First-principles data

We ran rMS-RPBEl on tetragonal Al4Ba2Ga3Ge [P-4m2] (+3% (001) biaxial strain) and found that its calculated VBM–CBM gap is 0.00 eV.

We ran OFR2 on tetragonal Hf4N4W [I4/m] (+3.6% (100) biaxial strain) and found that its calculated VBM–CBM gap is 0.00 eV.

When tetragonal CuGaNiPt [P4/nmm] (lattice parameters set to PtAuNiGa values) is calculated with HISS, the calculated VBM–CBM gap is 0.00 eV.

When tetragonal HfN5Zr4 [I4/mmm] (+2.4% (001) biaxial strain, out-of-plane dimension fixed) is calculated with DFT (LDA), the calculated VBM–CBM gap is 0.00 eV.

When orthorhombic AlAsB2N2 [Fmm2] is calculated with DD-PBE0, the calculated VBM–CBM gap is 1.62 eV.

When triclinic C16H14IN3Te2 [P1] is calculated with HSEsol, the calculated VBM–CBM gap is 2.77 eV.

When triclinic C5H16N2O10P2 [P-1] is calculated with DD-PBE0, the calculated VBM–CBM gap is 7.61 eV.

We ran WC on monoclinic Cd5Mg3S7Te [Cm] and found that its calculated VBM–CBM gap is 1.28 eV.

We ran rVV10 on monoclinic HfSeTaTe3 [Pm] (+2% (001) biaxial strain, out-of-plane dimension fixed) and found that its calculated VBM–CBM gap is 0.00 eV.

When orthorhombic Co [Cmcm] (without spin polarization) is calculated with HSE12, the calculated VBM–CBM gap is 0.00 eV. Experiment gives Co (P63/mmc) a band gap of 0 eV (a metal, no gap).

We ran HSEsol on orthorhombic OSn [Pmn21] (sheared by +3.6% between the [001] and [010] axes) and found that its calculated VBM–CBM gap is 1.99 eV. In the lab, unstrained OSn (P4/nmm) shows a band gap of 0.7 eV.

When tetragonal La2O2Si [I4/mmm] is calculated with DFT-r2SCAN, the calculated VBM–CBM gap is 0.00 eV.